Simulation summary

F on O's site next to a vacancy of O in theta-Al2O3 [C2/m] (charge 0, spin 1/2, on the O site with 3 Al at a mean 1.83 Å and the O site with 3 Al at a mean 1.79 Å, about C1 symmetry, nucleus: O with 4 Al at 1.79 to 2.04 Å, 3.06 Å from the atom with the most spin) was studied in r2SCAN on HSE06 geometries, where its nuclear quadrupole coupling constant of ¹⁷O equals -1.23 MHz and its local spin population from Voronoi analysis equals 0.054 electrons.
deposition of solid Mo from gaseous Mo(PF<sub>3</sub>)<sub>6</sub> and HCHO by Mo(PF<sub>3</sub>)<sub>6</sub> + 18 HCHO → Mo + 18 CO + 6 PH<sub>3</sub> + 18 HF, with all other species gaseous was studied in r2SCAN+rVV10//rev-vdW-DF2 (remark: this method missed its lab check, putting depositions too far uphill), where its Δ<sub>r</sub>G at 300 °C, p<sub>i</sub> = 1 bar for every gas equals -0.58 eV.
Within ωB97M-V/C-PCM//B3LYP-D4, the reaction [Al(OH)<sub>3</sub>–OSi(OH)<sub>3</sub>]⁻(aq) + HCl(aq) (Al–O cleavage, Al silicate cluster model) (3 further explicit waters, etchant at 1 mol/L, its parts already together, a path on which the metal first binds the new group) (remark: this method missed its lab check; includes the metal's uptake of water; the metal may hold too few waters; forms with a further bridge, which can be much lower, were left out) is found to have a first transition-state free energy with respect to infinitely separated reactants (aluminum–chlorine bond formation and hydrogen transfer, 25 °C) of -6.8 kJ/mol.
Within r²SCAN, mode I cleavage on (0001) in MoC (molybdenum monocarbide) [No. 187] (WC-type structure, cut between atomic planes 1.41 Å apart, with Mo outermost on one side and C on the other) is found to have an unrelaxed E<sub>sep</sub> (opening δ = 0.15 Å) of 0.384 J/m^2, an unrelaxed E<sub>sep</sub> (opening δ = 0.3 Å) of 1.322 J/m^2, an unrelaxed E<sub>sep</sub> (opening δ = 0.45 Å) of 2.539 J/m^2, an unrelaxed E<sub>sep</sub> (opening δ = 0.56 Å) of 3.503 J/m^2, an unrelaxed E<sub>sep</sub> (opening δ = 0.6 Å) of 3.855 J/m^2 and an unrelaxed E<sub>sep</sub> (opening δ = 0.8 Å) of 5.551 J/m^2.
The Si–Zn complex (Si<sub>As</sub>–Zn<sub>Ga</sub>) in GaAs (gallium arsenide) (charge -1, spin 1/2, about C3v symmetry, nucleus: As with 4 Ga at 2.45 to 2.48 Å, 3.95 Å from the atom with the most spin, mean of 3 alike) was studied in HSE (remark: the isotropic part lacks core polarization; in a test radical the isotropic part was over 25% off the all-electron value), where its ⁷⁵As isotropic hfcc equals 36.8 MHz and its axial hyperfine interaction parameter b for ⁷⁵As (where A∥ = a + 2b) equals 15.8 MHz.
Within LAK ΔSCF on r2SCAN geometries, an In atom (neighbours O at 2.15, 2.20, 2.26, 2.32 and 2.38 Å; H at 1.80 Å; nearest metal In at 3.33 Å; 1.8 Å from the defect) at an O vacancy holding one H (charge +1; as H on metal; the missing O was bonded to 4 In; nearest metals In at 2.0 Å, In at 2.4 Å, In at 2.5 Å, In at 2.6 Å and In at 3.4 Å) in glassy In<sub>2</sub>O<sub>3</sub> (remark: not checked against measurements; a learned potential made the glass; without the cell's charged background, about 0.2 eV higher per unit of positive charge) is found to have a XPS chemical shift ΔE<sub>b</sub> of the In 3d level relative to its mean in the defect-free film of 0.11 eV.
Within rev-vdW-DF2 on r2SCAN+rVV10 geometries, the reaction Si-Si + HBr → Si-Br + H-Si of one molecule with one Si-Si bond in hydrogenated amorphous Si network (H<sub>12</sub>Si<sub>108</sub>) in which 10% of the atoms are H (lowest found in a search over such bonds) (remark: the same calculation in r2SCAN+rVV10 missed its lab check on reaction energies; a learned potential made the glass; some cells of the glass have a lower form) is found to have a net reaction energy E<sub>rxn</sub> (reference: molecule in vacuum and empty glass matrix, negative values favorable) of -1.55 eV.
Within r²SCAN, the F dopant at the O site of amorphous In-Zn-O with cation ratio In:Zn = 1:3 (mean over sites) (remark: a learned potential made the glass; not checked against measurements; the sites that gave a value needn't be typical; some of the neutral vacancies are shallow in r2SCAN, and may ionise in a larger cell) is found to have a Fermi level, counted upwards from the conduction band minimum, at which the ion takes two electrons and parts into a neutral O vacancy and a distant ion (charge +1) of 1.02 eV.
Decohesion at a (111) layer of manganese atoms substituting for copper in Cu (copper) [No. 225] (18.09 Mn per nm² or 1 per primitive cell of the plane, neutral cell, cut between atomic planes 2.06 Å apart) was studied in r²SCAN (remark: this method missed its lab check), where its change in relaxed work of separation per Mn atom (bulk-to-surface segregation energy, negative if embrittling) equals 0.09 eV and its change in relaxed work of separation ΔW<sub>sep</sub>/W<sub>sep</sub>,0 relative to the pure crystal equals 8.5 %.
gaseous SbMe2(iPr) (name: isopropyldimethylantimony) was studied in binary-encounter-Bethe (BEB) theory on G0W0 levels//ωB97X-D3(BJ) (remark: not checked against measurements), where its total electron-impact ionization cross section at 70 eV equals 20.8 Å², its total electron-impact ionization cross section at 100 eV equals 19.7 Å², its total electron-impact ionization cross section at 200 eV equals 15.1 Å², its total electron-impact ionization cross section at 500 eV equals 8.57 Å² and its total electron-impact ionization cross section at 1000 eV equals 5.13 Å².
interstitial O near the interface of amorphous Al2O3 on β-Ga2O3(-201) (0.7 Å into the β-Ga2O3 from interface 1, bonded to 1 Al + 1 Ga + 1 O at charge +1, bonded to 3 Al at charge -2) was studied in TASK (remark: one site in one model; the defect moves or rebonds away from this site; its depth differs with its charge; the same calculation in HSE06 missed its lab check), where its ε(0/-2) − E<sub>VBM</sub>(β-Ga<sub>2</sub>O<sub>3</sub>) equals 2.28 eV.
The reaction Ru(EtCp)2 → Ru(EtCp)* + EtCp* (dissociative adsorption) on clean Ir(111) (1.02 nm² cell) was studied in r2SCAN+rVV10, where its ZPE correction to the reaction energy, separated reactants → product equals -0.06 eV.
A substitutional Cr impurity at the La site in A-lanthanum oxide (net spin 2 μB at charge +1 and 3 μB at charge 0) was studied in DD-r2SCAN (remark: such barriers missed their lab check, and real ones can be far lower), where its Marcus barrier for electron capture in charge state +1 equals 0.23 eV.
Within G₀W₀@r2SCAN + r2SCAN relaxation energies, a substitutional Ag impurity at the Si site in Si<sub>2</sub>CN<sub>4</sub> (silicon carbodiimide nitride) [No. 41] (remark: less sure for a partly filled d or f shell; the host's gap may be too narrow; not converged with the cell's size; not checked against measurements) is found to have a (2+/+) thermodynamic transition level above the valence band edge of 1.17 eV and a (−/2−) thermodynamic transition level above the valence band edge of 2.78 eV.
Ir on Al's site in GaAlSb2 [P-4m2] (an ordered alloy, with the pure elements as reservoirs) was studied in HSE (remark: a lower state may be missing; a hybrid suits this metal reservoir poorly; not checked against measurements), where its defect formation energy E^f for a mid-gap Fermi level equals 2.10 eV, its thermodynamically stable charge state at E<sub>F</sub> = E<sub>VBM</sub> + E<sub>g</sub>/2 equals 0.00 e, its defect formation energy of the +1 charge state for E<sub>F</sub> at the valence band edge equals 1.78 eV and its defect formation energy of the 0 charge state for E<sub>F</sub> at the valence band edge equals 2.10 eV.
Within PBEsol with a finer k-mesh on r2SCAN+rVV10 geometries, a shorted capacitor of polar (Pca21) Hf0.5Zr0.5O2 (001) between N-ended TiN(111) electrodes (8 cation planes thick, ordered alloy, rock-salt TiN strained to fit the film, abrupt single-domain model, polarization counted from cubic fluorite, with 1 O added for each outermost cation at its top interface) (remark: not checked against measurements; an electrode reconstructed) is found to have a ΔE (P<sub>up</sub> state minus P<sub>down</sub> state) of 0.06 J/m^2.
Within ωB97M-V/C-PCM//B3LYP-D4, OH⁻-mediated Si–N bond breaking in the SiF<sub>3</sub>-N(SiH<sub>3</sub>)<sub>2</sub> cluster model of silicon nitride in water (4 further explicit waters, etchant at 1 mol/L, associative path) (remark: this method missed its lab check; the change with temperature is unreliable; ωB97M-V's Si-N barriers are far below those from measured etch rates) is found to have a log10 of the per-bond transition state theory rate in s⁻¹ at 80 °C in 1 M etchant of 0.6.
Within r²SCAN, AlN (hexagonal, P63mc) with 2.78% Sb occupancy on the N site (1.3×10²¹ cm⁻³) (periodic array of neutral dopants, at the undoped r2SCAN lattice, no spin-orbit coupling) (remark: the same calculation in HSE06 missed its lab check; other states lie between the host-like edges) is found to have a calculated ΔE<sub>g</sub> on doping (host-like band edges) of 0.081 eV.
The Pt–Sn complex (Pt<sub>Si</sub>–Sn<sub>Si</sub>) in Si (silicon) (charge -1, spin 1/2, about C1 symmetry, nucleus: Si with 1 Pt at 2.31 Å and 3 Si at 2.33 to 2.37 Å, 2.31 Å from the atom with the most spin) was studied in DD-PBE0 on HSE06 geometries (remark: sensitive to the k-mesh; rough, as it's sensitive to the k-mesh; the isotropic part lacks core polarization), where its isotropic HFCC of ²⁹Si equals -96.0 MHz and its anisotropic ²⁹Si hyperfine constant b (A∥ = a + 2b) equals -16.8 MHz.
Within rev-vdW-DF2, CH<sub>3</sub>C(CH<sub>2</sub>)OH* → CH<sub>3</sub>C(CH<sub>2</sub>)O* + H* on Pt(111) is found to have a transition-state O–H bond length for the bond being broken of 1.48 Å, a magnitude of the imaginary frequency at the transition state in the rigid-slab approximation of 706 cm^-1, a q<sub>Bader</sub>(ads) at the TS of 0.00 e and a zero-point vibrational energy correction to the forward reaction barrier of -0.17 eV.
a single Os atom adsorbed on monolayer 1T-HfS<sub>2</sub> was studied in HSE06//r2SCAN+rVV10 (remark: the same calculation in r2SCAN+rVV10 missed its lab check on barriers; assumes that the spin changes freely along the path), where its surface migration energy by the hopping mechanism, easiest direction equals 0.890 eV.
Within r2SCAN+rVV10, a neutral Sb atom on N's site in clean AlN(11-20) slab (1.07 nm² cell) (remark: includes a rearrangement of the surface; charges from the smooth valence density) is found to have a Bader charge of the Sb atom (in the top atomic layer) of -1.75 e, a Bader charge of the Sb atom (in the second atomic layer) of -1.99 e, a Bader charge of the Sb atom (in the third atomic layer) of -2.09 e and a Bader charge of the Sb atom (in the fourth atomic layer) of -2.07 e.
Within DD-RSH-CAM, interstitial Pt in HfZrO4 [P21] (an ordered alloy) (remark: a further charge may be stable; a lower state may be missing; the guest may have taken a host atom's site; this method missed its lab check) is found to have a lowest stable defect charge state of -4 e.
A Ga atom (neighbours O at 1.83, 1.84 and 1.86 Å; H at 1.66 Å; nearest metal In at 3.02 Å; 1.66 Å from the defect) at an O vacancy holding one H (charge 0; as H on metal; the missing O was bonded to 2 In, 1 Ga and 1 Zn; nearest metals Ga at 1.8 Å, In at 2.0 Å, In at 2.5 Å, Zn at 2.6 Å and In at 3.2 Å) in amorphous InGaZnO4 of low density (5.53 g/cm³) was studied in r²SCAN (remark: a learned potential made the glass; this form is never the stable one in HSE06), where its s-channel spin population in the atom's projector augmented-wave sphere equals 0.010 electrons, its atomic p spin population (PAW sphere) equals 0.018 electrons and its atomic d spin population ρ<sub>d</sub> within the PAW radius equals 0.005 electrons.